Simulation summary

At the r²SCAN+D3(BJ) level, a two-dimensional crystal of ordered AlTe0.5Se0.5 shows a theoretical VBM–CBM gap of 1.89 eV.